Calculated properties

We ran r²SCAN+U on Ba3FeGe5O14 (C2) and found that its ΔEf is -2.3 eV atom⁻¹.
We ran r²SCAN on ScTaPt2Sn2 (Pmn21) and found that its ΔEf is -0.9 eV atom⁻¹.
We ran r²SCAN on FePZr2 (Amm2) and found that its ΔEf is -0.8 eV atom⁻¹.
When B4HfNb2 (Immm) is calculated with r²SCAN, the ΔEf is -0.9 eV atom⁻¹.
We ran r²SCAN+U on MnO3V (Cmcm) and found that its ΔEf is -2.3 eV atom⁻¹.
We ran r²SCAN on ErHoO2S (P3m1) and found that its ΔEf is -3.6 eV atom⁻¹.
When Ca3MgN6Pa2 (C2/m) is calculated with r²SCAN, the ΔEf is -1.6 eV atom⁻¹.
We ran r²SCAN+U on Br6CsPuSc (P312) and found that its ΔEf is -2.0 eV atom⁻¹.
We ran r²SCAN+rVV10 on C18H10BrFNNiS10 (P1) and found that its ΔEf is 0.0 eV atom⁻¹.
We ran r²SCAN on RhAgZn2 (P4/mmm) and found that its ΔEf is -0.3 eV atom⁻¹.
When Bi5Ce2Rh3 (Cmc21) is calculated with r²SCAN, the ΔEf is -0.5 eV atom⁻¹.
When FrMg4P3 (P4/mmm) is calculated with r²SCAN+rVV10, the ΔEf is -0.8 eV atom⁻¹.
We ran r²SCAN+U on F12K5Ti2 (P1) and found that its ΔEf is -3.4 eV atom⁻¹.
When Mn2Zn6Ga (Fmmm) is calculated with r²SCAN, the ΔEf is -0.1 eV atom⁻¹.
When Fr6H5I (C2/m) is calculated with r²SCAN+rVV10, the ΔEf is -0.4 eV atom⁻¹.
When TlYSiS4 (P21/m) is calculated with r²SCAN+rVV10, the ΔEf is -1.4 eV atom⁻¹.
We ran r²SCAN+rVV10 on BaMnSe3Sr (Cmcm) and found that its ΔEf is -1.9 eV atom⁻¹.
We ran r²SCAN on Ca2Rh3Au (R-3m) and found that its ΔEf is -0.5 eV atom⁻¹.
When Ba3Fe2O9Zr (P-3m1) is calculated with r²SCAN+U, the ΔEf is -2.7 eV atom⁻¹.
When Al3CuTi4 (Pmma) is calculated with r²SCAN, the ΔEf is -0.3 eV atom⁻¹.
When MoO4Sm (C2/c) is calculated with r²SCAN+U, the ΔEf is -2.9 eV atom⁻¹.
When K3S6TiY2 (C2/m) is calculated with r²SCAN, the ΔEf is -2.0 eV atom⁻¹.
We ran r²SCAN on Ag2Au6Cu (C2/m) and found that its ΔEf is 0.0 eV atom⁻¹.
When Ag2CuO4Rh (P2/m) is calculated with r²SCAN+U, the ΔEf is -0.7 eV atom⁻¹.